DFT results

compound & system & theory & remark & result \\
\hline
non-crystalline InGaZnO4 & O atom (of a hydroxyl; neighbours Ga at 2.01 Å (which has 5 O), Zn at 2.01 Å (4 O), Zn at 2.10 Å (5 O); H at 0.971 Å; 0.97 Å from the defect) at interstitial H (charge +1; as a hydroxyl; nearest metals Ga at 2.4 Å, Zn at 2.4 Å, Zn at 2.5 Å, Zn at 2.8 Å and Ga at 2.9 Å), 1 eV broadening, energy scale calibrated to ZnO's measured peak & r²SCAN with half a core hole & not checked against measurements; a learned potential made the glass & O K-edge peak absorption cross section (single peak) 1.31 Mb \\
amorphous In-Ga-Zn oxide (In:Ga:Zn = 3:1:1) & O atom (neighbours In at 2.05 Å (which has 6 O), In at 2.07 Å (5 O), In at 2.09 Å (6 O)), defect-free, quenched sample 2, 1 eV broadening, energy scale calibrated to ZnO's measured peak & r²SCAN with half a core hole & not checked against measurements; a learned potential made the glass & O K-edge absorption intensity at the top of peak 1 of 4 (as a cross section) 1.04 Mb; cross section at the 2nd of 4 maxima in the O K-edge NEXAFS 0.72 Mb; O K-edge XAS peak height (absolute cross section, 3rd of 4 peaks) 0.93 Mb; σ_peak (O K-edge, peak 4 of 4) 0.50 Mb \\
amorphous In-Ga oxide (In:Ga = 3:1) & O atom (neighbours In at 2.18 Å (which has 5 O), In at 2.26 Å (6 O), In at 2.27 Å (5 O), In at 2.31 Å (6 O)), defect-free, quenched sample 2, 1 eV broadening, energy scale calibrated to ZnO's measured peak & r²SCAN with a full core hole & not checked against measurements; a learned potential made the glass & O K-edge absorption intensity at the top of peak 1 of 4 (as a cross section) 1.02 Mb; cross section at the 2nd of 4 maxima in the O K-edge NEXAFS 0.93 Mb; O K-edge XAS peak height (absolute cross section, 3rd of 4 peaks) 0.37 Mb; σ_peak (O K-edge, peak 4 of 4) 0.39 Mb \\
amorphous In-Ga mixed oxide with a molar In-to-Ga ratio of 1:1 & O atom (neighbours Ga at 1.88 Å (which has 5 O), In at 2.15 Å (5 O), In at 2.16 Å (5 O), In at 2.33 Å (7 O)), defect-free, quenched sample 1, 1 eV broadening, energy scale calibrated to ZnO's measured peak & r²SCAN with half a core hole & not checked against measurements; a learned potential made the glass & O K-edge absorption intensity at the top of peak 1 of 4 (as a cross section) 1.03 Mb; cross section at the 2nd of 4 maxima in the O K-edge NEXAFS 0.98 Mb; O K-edge XAS peak height (absolute cross section, 3rd of 4 peaks) 0.69 Mb; σ_peak (O K-edge, peak 4 of 4) 0.71 Mb \\
amorphous In-Ga-Zn-O (In:Ga:Zn = 5:1:3) & O atom (of a hydroxyl; neighbours In at 2.19 Å (which has 6 O), In at 2.21 Å (6 O), In at 2.44 Å (6 O); H at 0.966 Å; 0.97 Å from the defect) at interstitial H (charge +1; as a hydroxyl; nearest metals Zn at 2.3 Å, In at 2.6 Å, In at 2.7 Å, In at 2.7 Å and Zn at 3.0 Å), 1 eV broadening, energy scale calibrated to ZnO's measured peak & r²SCAN with half a core hole & not checked against measurements; a learned potential made the glass & O K-edge absorption intensity at the top of peak 1 of 3 (as a cross section) 1.06 Mb; cross section at the 2nd of 3 maxima in the O K-edge NEXAFS 0.88 Mb; O K-edge XAS peak height (absolute cross section, 3rd of 3 peaks) 0.68 Mb \\
amorphous In-Ga-Zn-O (In:Ga:Zn = 3:1:2) & O atom (neighbours Ga at 1.87 Å (which has 4 O), Ga at 1.97 Å (5 O), Zn at 2.00 Å (4 O), In at 2.63 Å (6 O)), defect-free, quenched sample 4, 1 eV broadening, energy scale calibrated to ZnO's measured peak & r²SCAN with a full core hole & not checked against measurements; a learned potential made the glass & O K-edge absorption intensity at the top of peak 1 of 2 (as a cross section) 1.12 Mb; cross section at the 2nd of 2 maxima in the O K-edge NEXAFS 0.95 Mb \\
amorphous In-Ga-Zn-O (In:Ga:Zn = 1:1:2) & O atom (neighbours In at 2.12 Å (which has 6 O), Zn at 2.14 Å (5 O), In at 2.16 Å (5 O), Zn at 2.17 Å (5 O)), defect-free, quenched sample 2, 1 eV broadening, energy scale calibrated to ZnO's measured peak & r²SCAN with a full core hole & not checked against measurements; a learned potential made the glass & O K-edge absorption intensity at the top of peak 1 of 3 (as a cross section) 0.82 Mb; cross section at the 2nd of 3 maxima in the O K-edge NEXAFS 0.81 Mb; O K-edge XAS peak height (absolute cross section, 3rd of 3 peaks) 0.35 Mb \\
amorphous In-Zn mixed oxide with a molar In-to-Zn ratio of 1:3 & O atom (neighbours Zn at 2.00 Å (which has 5 O), In at 2.03 Å (5 O), In at 2.05 Å (4 O); 2.31 Å from the defect) at an O vacancy (charge +2; the missing O was bonded to 2 In and 2 Zn; nearest metals In at 2.1 Å, Zn at 2.6 Å, Zn at 2.6 Å, In at 2.7 Å and Zn at 3.2 Å), 1 eV broadening, energy scale calibrated to ZnO's measured peak & LAK with a full core hole on r²SCAN geometries & not checked against measurements; a learned potential made the glass; includes a lasting rearrangement of the glass & O K-edge absorption intensity at the top of peak 1 of 4 (as a cross section) 0.69 Mb; cross section at the 2nd of 4 maxima in the O K-edge NEXAFS 0.68 Mb; O K-edge XAS peak height (absolute cross section, 3rd of 4 peaks) 0.84 Mb; σ_peak (O K-edge, peak 4 of 4) 0.38 Mb \\
amorphous In-Ga-Zn-O (In:Ga:Zn = 4:2:3) & O atom (neighbours Ga at 1.82 Å (which has 4 O), Ga at 1.83 Å (4 O), In at 2.20 Å (6 O)), defect-free, quenched sample 3, 1 eV broadening, energy scale calibrated to ZnO's measured peak & LAK with a full core hole on r²SCAN geometries & not checked against measurements; a learned potential made the glass & O K-edge absorption intensity at the top of peak 1 of 3 (as a cross section) 1.13 Mb; cross section at the 2nd of 3 maxima in the O K-edge NEXAFS 0.80 Mb; O K-edge XAS peak height (absolute cross section, 3rd of 3 peaks) 0.40 Mb \\
amorphous In-Ga-Zn-O (In:Ga:Zn = 2:1:2) & O atom (neighbours Ga at 1.93 Å (which has 4 O), Zn at 1.98 Å (4 O), Zn at 1.99 Å (5 O), In at 2.17 Å (6 O); 2.52 Å from the defect) at an O vacancy (charge 0; the missing O was bonded to 1 In, 1 Ga and 2 Zn; nearest metals Zn at 1.5 Å, Ga at 1.7 Å, In at 1.9 Å, Zn at 2.6 Å and Zn at 3.6 Å), 1 eV broadening, energy scale calibrated to ZnO's measured peak & r²SCAN with half a core hole & not checked against measurements; a learned potential made the glass & O K-edge absorption intensity at the top of peak 1 of 3 (as a cross section) 1.08 Mb; cross section at the 2nd of 3 maxima in the O K-edge NEXAFS 0.91 Mb; O K-edge XAS peak height (absolute cross section, 3rd of 3 peaks) 0.71 Mb \\
non-crystalline Ga2O3 & O atom (neighbours Ga at 1.88 Å (which has 4 O), Ga at 1.88 Å (4 O), Ga at 1.96 Å (5 O)), defect-free, quenched sample 2, 1 eV broadening, energy scale calibrated to ZnO's measured peak & r²SCAN with a full core hole & not checked against measurements; a learned potential made the glass & O K-edge absorption intensity at the top of peak 1 of 2 (as a cross section) 1.37 Mb; cross section at the 2nd of 2 maxima in the O K-edge NEXAFS 1.10 Mb \\
amorphous In-Ga-Zn-O (In:Ga:Zn = 1:1:4) & O atom (neighbours Ga at 1.87 Å (which has 4 O), Zn at 1.95 Å (4 O), Zn at 2.03 Å (5 O), Zn at 2.20 Å (5 O); 3.74 Å from the defect) at an O vacancy (charge +2; the missing O was bonded to 1 In, 1 Ga and 1 Zn; nearest metals Ga at 1.9 Å, In at 2.1 Å, Zn at 2.3 Å, Zn at 3.2 Å and Zn at 3.3 Å), 1 eV broadening, energy scale calibrated to ZnO's measured peak & LAK with a full core hole on r²SCAN geometries & not checked against measurements; a learned potential made the glass; includes a lasting rearrangement of the glass & O K-edge absorption intensity at the top of peak 1 of 2 (as a cross section) 1.44 Mb; cross section at the 2nd of 2 maxima in the O K-edge NEXAFS 0.53 Mb \\
amorphous In-Zn oxide (In:Zn = 1:1) & O atom (neighbours Zn at 1.94 Å (which has 4 O), In at 2.09 Å (5 O), In at 2.24 Å (6 O), Zn at 2.27 Å (4 O); 1.68 Å from the defect) at an O vacancy (charge +2; the missing O was bonded to 1 In and 3 Zn; nearest metals Zn at 1.9 Å, In at 2.1 Å, Zn at 2.2 Å, Zn at 3.1 Å and Zn at 3.2 Å), 1 eV broadening, energy scale calibrated to ZnO's measured peak & r²SCAN with half a core hole & not checked against measurements; a learned potential made the glass & O K-edge absorption intensity at the top of peak 1 of 3 (as a cross section) 1.09 Mb; cross section at the 2nd of 3 maxima in the O K-edge NEXAFS 0.78 Mb; O K-edge XAS peak height (absolute cross section, 3rd of 3 peaks) 0.67 Mb \\
non-crystalline In2O3 & O atom (neighbours In at 2.12 Å (which has 5 O), In at 2.15 Å (6 O), In at 2.19 Å (5 O), In at 2.20 Å (5 O)), defect-free, quenched sample 4, 1 eV broadening, energy scale calibrated to ZnO's measured peak & r²SCAN with a full core hole & not checked against measurements; a learned potential made the glass & O K-edge absorption intensity at the top of peak 1 of 3 (as a cross section) 1.26 Mb; cross section at the 2nd of 3 maxima in the O K-edge NEXAFS 0.62 Mb; O K-edge XAS peak height (absolute cross section, 3rd of 3 peaks) 0.68 Mb \\